## tetragonal NaSr2Co8Al6Si2 (space group No. 123)
r2SCAN results
theoretical density: 4.74 g/cm^3
energy relative to competing phases: 26 meV per atom
cohesive energy Ec: 4.31 eV per atom
total DOS at the Fermi energy: 0.31 per eV per atom

## ZrCoBi (space group F-43m)
the study of doping limits (r2SCAN, against HSE06's band edges) results
p-type doping limit above the VBM: -0.06 eV
n-type doping limit (E_CBM − EF): -0.27 eV

## monoclinic NaLaSe2 (space group No. 12), As dopant on a Se site (AsSe)
the study of a defect (r2SCAN, against HSE06's band edges, with one trapped carrier's self-interaction removed) results
E_f(defect) at EF = (EV + EC)/2 for the most favorable chemical potentials: 0.27 eV

## monoclinic CuTcO4 (space group No. 14)
HSE06 results
calculated band gap: 0.95 eV

## Zn3Ga6Ge3As4P8 (space group C2)
r2SCAN results
donor level depth EC − ED (hydrogenic model): 20.7 meV
hydrogenic donor radius: 27.6 Å
ε_static (point-charge screening): 12.5

## orthorhombic ordered CdTe0.75Se0.25 (space group No. 31)
r2SCAN results
formation energy: -0.61 eV per atom

## Rh2MnPb (space group Fm-3m), (111) surface
r2SCAN results
electron work function: 3.95 eV

## trigonal Mg5Ta4O15 (space group No. 143)
HSE06 results
calculated band gap: 5.43 eV

## orthorhombic La2W2O9 (space group No. 60)
r2SCAN results
self-trapping energy of the hole polaron: 0.69 eV
energy of the self-trapped hole level above the valence band maximum: 1.94 eV

## Sc2Hf3Co3Cu2Sn2Sb3 (space group Imm2)
r2SCANh results
calculated minimum direct energy gap: 0.86 eV
theoretical density: 9.07 g/cm^3

## hexagonal NaY3CuAu3Si4 (space group No. 194), (10-11) face
PBEsol results
surface energy σ: 1.15 J/m2

## YZrMnAl3 (space group P63mc)
r2SCAN results
shear modulus G: 74 GPa
modulus of elasticity: 176 GPa